Computed values

formula, case, theory, remark, energy of the final state relative to the neutral site alone and H2 in the gas [eV]
O-vacancy defect near the interface of an amorphous HfO2 film on amorphous SiO2 (model #2), "1.2 Å into the amorphous SiO2 from interface 1, total charge 0, reaction: Si-Si + H2 → Si-H + H-Si", RPBE, one path at one site in one model; an end point may not be fully relaxed; may include a change elsewhere in the stack; the products have a lower arrangement; not checked against measurements, 0.95